Simulation summary

formula  symmetry  system  functional  calculated band gap after filling with lithium [eV]
NaNbO3  R3c  element: Li  r2SCAN  0.42